compound; symmetry; case; theory; remark; result
CrI3; Pm-3m; -; GGA-PBEsol; -; atomic volume 30.8 Å^3/atom
FeCoB2; Amm2; -; DFT-LDA; doubtful: it includes the strain energy of another functional's geometry; E_form -0.42 eV per atom
RuAu7; Fm-3m; on the lattice of RuIr7; GGA-PBEsol; -; "average DOS within approximately ±0.2 eV of the Fermi level 0.642 states/eV per atom; largest atomic spin magnetic moment 0.000 μ_B"
Pd3Ga; Pm-3m; -; r²SCAN; -; atomic volume 14.7 Å^3/atom